Calculated properties

Compound  Space group  Functional  Result
lanthanum gallium aluminum oxide La<sub>8</sub>GaAl<sub>7</sub>O<sub>24</sub>  Pm-3m  r2SCAN  per-atom electron population of the occupied Ga(4p) states 0.7; normalized first moment of the occupied Ga 4p projected density of states about the VBM -4.15 eV; per-atom electron population of the occupied Al(3p) states 0.6; normalized first moment of the occupied Al 3p projected density of states about the VBM -3.92 eV; per-atom electron population of the occupied O(2p) states 5.0; normalized first moment of the occupied O 2p projected density of states about the VBM -2.17 eV
AgK<sub>5</sub>O<sub>2</sub>Cl<sub>2</sub>  Cmmm  r²SCAN+rVV10  per-atom electron population of the occupied K(3p) states 6.0; normalized first moment of the occupied K 3p projected density of states about the VBM -13.63 eV; per-atom electron population of the occupied Ag(4d) states 9.6; normalized first moment of the occupied Ag 4d projected density of states about the VBM -3.38 eV; per-atom electron population of the occupied O(2p) states 5.3; normalized first moment of the occupied O 2p projected density of states about the VBM -1.24 eV
intermetallic SrLa<sub>5</sub>In<sub>4</sub>  P4/mmm  r2SCAN  per-atom electron population of the occupied In(5p) states 1.9; occupied In 5p band center relative to the Fermi level -1.47 eV
thallium lead manganese chloride Tl<sub>2</sub>PbMnCl<sub>6</sub>  P-1  r²SCAN+U+rVV10  per-atom electron population of the occupied Mn(3d) states 5.2; normalized first moment of the occupied Mn 3d projected density of states about the VBM -2.90 eV; per-atom electron population of the occupied Cl(3p) states 5.5; normalized first moment of the occupied Cl 3p projected density of states about the VBM -2.30 eV
Ta<sub>2</sub>TiTe<sub>4</sub>Se<sub>2</sub>  P3m1  r²SCAN+rVV10  per-atom electron population of the occupied Te(5p) states 4.2; occupied Te 5p band center relative to the Fermi level -2.74 eV; per-atom electron population of the occupied Se(4p) states 4.5; occupied Se 4p band center relative to the Fermi level -2.92 eV
Sc5Au4In  P4/mmm  r2SCAN  per-atom electron population of the occupied In(5p) states 2.6; occupied In 5p band center relative to the Fermi level -2.57 eV
C14H4Br10  P-1  r²SCAN+rVV10  per-atom electron population of the occupied C(2p) states 3.0; per-atom electron population of the occupied H(1s) states 0.7; normalized first moment of the occupied H 1s projected density of states about the VBM -5.14 eV; per-atom electron population of the occupied Br(4p) states 5.0; normalized first moment of the occupied Br 4p projected density of states about the VBM -2.59 eV
YScGa2  Amm2  r2SCAN  per-atom electron population of the occupied Y(4d) states 2.0; occupied Y 4d band center relative to the Fermi level -1.76 eV; per-atom electron population of the occupied Sc(3d) states 1.6; occupied Sc 3d band center relative to the Fermi level -1.23 eV; per-atom electron population of the occupied Ga(4s) states 1.1; occupied Ga 4s band center relative to the Fermi level -6.31 eV
YRh2P  Cmcm  r2SCAN  per-atom electron population of the occupied Y(4d) states 2.0; occupied Y 4d band center relative to the Fermi level -2.99 eV; per-atom electron population of the occupied Rh(4d) states 8.2; occupied Rh 4d band center relative to the Fermi level -3.22 eV; per-atom electron population of the occupied P(3p) states 3.5; occupied P 3p band center relative to the Fermi level -5.41 eV
Cu3InTe4  P-4m2  r²SCAN+rVV10  per-atom electron population of the occupied Cu(3d) states 9.7; occupied Cu 3d band center relative to the Fermi level -2.56 eV; per-atom electron population of the occupied In(5s) states 1.2; occupied In 5s band center relative to the Fermi level -6.30 eV; per-atom electron population of the occupied In(5p) states 1.7; per-atom electron population of the occupied Te(5s) states 1.8
C<sub>20</sub>H<sub>10</sub>Cl<sub>2</sub>N<sub>2</sub>  C2/c  r²SCAN+rVV10  per-atom electron population of the occupied Cl(3p) states 5.0; normalized first moment of the occupied Cl 3p projected density of states about the VBM -3.78 eV
lanthanum nickel gallium germanide La<sub>4</sub>Ni<sub>2</sub>GaGe<sub>4</sub>  C2/m  r2SCAN  per-atom electron population of the occupied Ga(4s) states 1.2; occupied Ga 4s band center relative to the Fermi level -5.85 eV; per-atom electron population of the occupied Ga(4p) states 1.9; occupied Ga 4p band center relative to the Fermi level -1.76 eV; per-atom electron population of the occupied Ge(4s) states 1.4; occupied Ge 4s band center relative to the Fermi level -8.44 eV
Zn<sub>2</sub>Rb<sub>2</sub>SbAs  P-6m2  r²SCAN+rVV10  per-atom electron population of the occupied Sb(5p) states 4.7; occupied Sb 5p band center relative to the Fermi level -2.13 eV; per-atom electron population of the occupied As(4s) states 1.8; occupied As 4s band center relative to the Fermi level -10.59 eV; per-atom electron population of the occupied As(4p) states 4.6; occupied As 4p band center relative to the Fermi level -2.26 eV
BaSr4Ca2  C2/m  r2SCAN  per-atom electron population of the occupied Ba(5p) states 6.0; occupied Ba 5p band center relative to the Fermi level -14.62 eV
intermetallic Au<sub>13</sub>In<sub>2</sub>  P-1  r2SCAN  per-atom electron population of the occupied Au(5d) states 9.7; occupied Au 5d band center relative to the Fermi level -4.34 eV; per-atom electron population of the occupied In(5s) states 1.4; occupied In 5s band center relative to the Fermi level -6.05 eV; per-atom electron population of the occupied In(5p) states 2.4; occupied In 5p band center relative to the Fermi level -4.08 eV
CeCmBr<sub>6</sub>  Amm2  r²SCAN+rVV10  per-atom electron population of the occupied Ce(5d) states 1.6; per-atom electron population of the occupied Ce(4f) states 1.2; normalized first moment of the occupied Ce 4f projected density of states about the VBM -0.25 eV; Cm 6d electron count per atom (filled states) 1.7; Cm 5f electron count per atom (filled states) 7.1; ε_5f − E<sub>VBM</sub> (Cm, occupied states) -3.62 eV